First-principles data

Within ωB97M-V//PBE0-D3(BJ), the gas-phase reaction Ti(C5Me5)(OEt)3 → Ti(C5Me5)(OEt)2 + OEt (remark: not checked against measurements) is found to have a bond dissociation enthalpy at 298 K of 346.5 kJ/mol, a Gibbs energy of reaction at 298 K and 1 bar of 285 kJ/mol, a Gibbs energy of reaction at 500 K and 1 bar of 241 kJ/mol and a Gibbs energy of reaction at 700 K and 1 bar of 198 kJ/mol.

Within PBEsol on r2SCAN+rVV10 geometries, a rutile TiO2 supercell (8 formula units) containing 1 oxygen vacancy and 2 Al substituting for Ti (SG Cm, 1 SQS cell, unstressed, ideal-rutile axes a ≤ b) (remark: this method missed its lab check) is found to have an optical permittivity along a of 5.76, an optical permittivity along b of 5.76 and an optical permittivity along c of 6.33.

Within rev-vdW-DF2, the reaction Al(CH3)* → Al* + CH3* on Al-terminated θ-CuAl2(001) (remark: this method missed its lab check) is found to have an activation barrier from the adsorbed reactant of 0.32 eV.

Within r2SCAN + T-matrix and Boltzmann transport, a substitutional Si atom (Si_Ge) in Ge-I (charge state q = 0) (remark: this method missed its lab check) is found to have a threshold defect concentration (lowering the lattice thermal conductivity at 300 K by 10%) of 8.3e+19 cm⁻³.